{"formula": "reaction MoH2Cp2* → MoH2(cyclo[CCHCHCHCH])(Cp)* + H* on Mo(110) precovered with 11.4 NH per nm²", "case": "A = 1.75 nm²", "xc": "harmonic transition-state theory on RPBE//rev-vdW-DF2", "remark": "the layer rearranges into a higher form than its reference, and a lower one may exist; the barrier may be too low, as DFT didn't follow the whole path; may be too fast, as any rise to the separated fragments isn't counted", "log₁₀ of the reaction probability per gas-surface collision at 300 °C, without blocking by the layer": -31.8}